Simulation summary

* orthorhombic Mg2CuSrF8 (space group Cmmm): PBEsol largest atomic spin magnetic moment 0.737 μB
* orthorhombic MnSc2TeO8 (space group Cmmm), ferromagnetic: LDA largest atomic spin magnetic moment 2.679 μB, median ħω of optical transitions 5.814 eV
* monoclinic Co2Ca2N3 (space group C2/m): HSE06 (remark: doubtful: a missing or small moment may come from starting with too little spin, or none) largest atomic spin magnetic moment 0.006 μB
* tetragonal K2LuCeF8 (space group P4/mmm): PBEsol+SOC largest atomic spin magnetic moment 0.911 μB, max. abs. orbital moment on a single atom 1.013 μB
* cubic CrInCs2I6 (space group Fm-3m): LDA (remark: not the ground state) largest atomic spin magnetic moment 2.794 μB
* tetragonal FeLa2O4 (space group I4/mmm): HSE06 largest atomic spin magnetic moment 3.518 μB
* trigonal CrSCl (space group P3m1), under an applied pressure of 2 GPa: rev-vdW-DF2 largest atomic spin magnetic moment 2.898 μB, MAE per atom (> 0 for easy axis) 0.017 meV per atom, uniaxial magnetocrystalline anisotropy constant Ku (positive for easy axis) 0.148 MJ/m³, orbital contribution to the magnetic moment of the most magnetic element -0.017 μB
* monoclinic H4FeO2Br2 (space group C2/m): PBEsol largest atomic spin magnetic moment 3.248 μB
* tetragonal C4H12Cl2CoN20 (space group P4nc), under an applied pressure of 4 GPa: PBEsol largest atomic spin magnetic moment 0.814 μB
* MgMn2SiO6 (space group R3): PBEsol (remark: not the ground state) largest atomic spin magnetic moment 4.237 μB
* monoclinic C4MnNTe5 (space group C2/c): r2SCAN+D3(BJ) (remark: doubtful: differences from other cells or methods may come from unequal k-meshes, smearings or other settings) largest atomic spin magnetic moment 1.411 μB
* tetragonal NiSr3N2O (space group P4/mmm), (001)-plane biaxial strain: +1.5%: M06-SX largest atomic spin magnetic moment 1.290 μB